When a vacancy of Si next to interstitial H in α-quartz SiO2 [P3221] (charge -3, C1 symmetry, local vibrational mode: the 2nd highest of 3, a bend or wag of H across its bond to O) is calculated with RPBE at r²SCAN's lattice (remark: may depend on the cell's size and k-points; may lie within the host's longitudinal optical band), the ω_harm is 1234 cm-1.
We ran PBEsol ΔSCF on r²SCAN+rVV10 geometries on a C atom (in C3H7Cl2Si; bonded to 2 H and 2 C) of the adsorbed product of the step O-H* + Si(nPr)Cl3 → O-Si(nPr)Cl2* + HCl on monoclinic HfO2(-111) hydroxylated to 2.3 bridged and 2.3 terminal OH groups/nm² (surface coverage 0.76 nm⁻²) (remark: not checked against measurements; the product may have lower forms) and found that its core-level C 1s binding-energy shift (relative to C bonded to 2 H and 2 C in gaseous Si(nPr)Cl3) is -1.70 eV.